DFT results

When the breakup of the free negative ion AlI3⁻ into AlI2 and I⁻ fragments is calculated with ωB97M-V//ωB97X-D3(BJ) (remark: not checked against measurements), the D(0 K) is 2.08 eV.
We ran ωB97M-V//ωB97X-D3(BJ) on the gas-phase dissociation GeMe2(vinyl)⁻ → GeMe(vinyl)⁻ + CH3 (remark: not checked against measurements) and found that its D(0 K) is 2.60 eV.
We ran ωB97M-V//ωB97X-D3(BJ) on anion dissociation (MoF3Cl3⁻ → MoF2Cl3⁻ + F, gas phase) (remark: not checked against measurements; unsure, as CCSD(T) disagrees) and found that its D(0 K) is 3.66 eV.
We ran ωB97M-V//ωB97X-D3(BJ) on the breakup of the free negative ion CH3CHF⁻ into CH3CH and F⁻ fragments (parent molecule: 1-fluoroethyl radical) (remark: not checked against measurements; a ground state's spin is unsure) and found that its D(0 K) is 2.00 eV.
We ran ωB97M-V//ωB97X-D3(BJ) on the gas-phase dissociation GaBr3(OMe2)⁻ (in loosely held pieces) → GaBr3⁻ + Me2O (remark: not checked against measurements) and found that its D(0 K) is 0.26 eV.
When the gas-phase dissociation Zr(MeCp)Me(OMe)⁻ → ZrMe(OMe)⁻ + MeCp is calculated with ωB97M-V//ωB97X-D3(BJ) (remark: not checked against measurements), the D(0 K) is 4.15 eV.
When the breakup of the free negative ion CFClI⁻ into CFCl and I⁻ fragments is calculated with ωB97M-V//ωB97X-D3(BJ) (remark: not checked against measurements), the D(0 K) is 0.48 eV.
We ran ωB97M-V//ωB97X-D3(BJ) on the gas-phase dissociation CuFCl⁻ → CuF + Cl⁻ (remark: not checked against measurements) and found that its D(0 K) is 3.12 eV.
When the gas-phase dissociation IrCp(CO)(NMe3)⁺ → Ir(CO)(NMe3) + Cp⁺ is calculated with ωB97M-V//ωB97X-D3(BJ) (remark: not checked against measurements), the D(0 K) is 5.47 eV.
When removal of a neutral CO fragment from Ru(CO)4(N2)⁺ in vacuum to leave Ru(CO)3(N2)⁺ is calculated with ωB97M-V//ωB97X-D3(BJ) (remark: not checked against measurements; far from the other functionals), the D(0 K) is 1.02 eV.
We ran ωB97M-V//ωB97X-D3(BJ) on the gas-phase dissociation Sn(hmds)⁻ → Sn⁻ + hmds (hmds: bis(trimethylsilyl)amido) (remark: not checked against measurements) and found that its D(0 K) is 3.19 eV.
When the gas-phase dissociation RhCp(N2)⁺ → RhCp⁺ + N2 is calculated with ωB97M-V//ωB97X-D3(BJ) (remark: not checked against measurements), the D(0 K) is 0.79 eV.
We ran ωB97M-V//ωB97X-D3(BJ) on RhOBr⁺ → O⁺ + RhBr in the gas phase (remark: not checked against measurements; a ground state's spin is unsure) and found that its D(0 K) is 7.46 eV.
We ran ωB97M-V//ωB97X-D3(BJ) on the unimolecular decomposition GeF⁻ → Ge⁻ + F in vacuum (remark: not checked against measurements) and found that its D(0 K) is 5.03 eV.
When anion dissociation (FeOF2⁻ → FeOF⁻ + F, gas phase) is calculated with ωB97M-V//ωB97X-D3(BJ) (remark: not checked against measurements; unsure, as CCSD(T) disagrees; the double hybrid and the other functionals disagree), the D(0 K) is 4.71 eV.
When the gas-phase dissociation Cu(PMe3)⁻ (in loosely held pieces) → Cu⁻ + PMe3 is calculated with ωB97M-V//ωB97X-D3(BJ) (remark: not checked against measurements), the D(0 K) is 0.27 eV.
We ran ωB97M-V//ωB97X-D3(BJ) on the gas-phase dissociation RhH(chd)⁺ (rearranged) → RhH⁺ + chd (chd: 1,3-cyclohexadiene) (remark: not checked against measurements; far from the other functionals) and found that its D(0 K) is 3.82 eV.
We ran ωB97M-V//ωB97X-D3(BJ) on the gas-phase dissociation TaF3(NH2)⁺ → TaF2(NH2)⁺ + F (remark: not checked against measurements) and found that its D(0 K) is 6.13 eV.
When AsOF⁺ formation from gaseous AsO2F⁺ by neutral loss of O is calculated with ωB97M-V//ωB97X-D3(BJ) (remark: not checked against measurements; unsure, as CCSD(T) disagrees), the D(0 K) is 1.48 eV.
When the gas-phase dissociation Rh(allyl)3⁻ (rearranged) → Rh(allyl)2⁻ + allyl is calculated with ωB97M-V//ωB97X-D3(BJ) (remark: not checked against measurements), the D(0 K) is 0.65 eV.
We ran ωB97M-V//ωB97X-D3(BJ) on the gas-phase dissociation MoCl4(OtBu)⁺ (rearranged) → MoCl4 + OtBu⁺ (rearranged) (remark: not checked against measurements) and found that its D(0 K) is 0.01 eV.
When the breakup of the free negative ion PtOF⁻ into PtF and O⁻ fragments is calculated with ωB97M-V//ωB97X-D3(BJ) (remark: not checked against measurements), the D(0 K) is 6.10 eV.
We ran ωB97M-V//ωB97X-D3(BJ) on the gas-phase dissociation SnCl2(NCMe)⁺ → SnCl2⁺ + MeCN (NCMe: acetonitrile) (remark: not checked against measurements) and found that its D(0 K) is 2.07 eV.
We ran ωB97M-V//ωB97X-D3(BJ) on the gas-phase dissociation S(O)H⁺ → SO + H⁺ (remark: not checked against measurements) and found that its D(0 K) is 5.98 eV.